Compound, Symmetry, Functional, Result
Sn2Nb3Ti3, R32, "r2SCAN, quasi-harmonic to first order", average linear CTE at 300 K (r2SCAN) 8.1 ppm/K; r²SCAN mean coefficient of linear thermal expansion (CLTE) between 300 and 1000 K 8.4 ppm/K; average Grüneisen parameter at 300 K (r2SCAN) 1.53; (∂P/∂T)_V at 300 K (r2SCAN) 3.41 MPa/K
Ni2Sb3Te, Pm, "the Boltzmann equation for a metal (r2SCAN, scaled by Ziman's formula, with PBEsol's spin-orbit correction)", "r2SCAN Ziman electron-phonon resistivity at 77 K, SOC-corrected where applicable 2.65 μΩ-cm"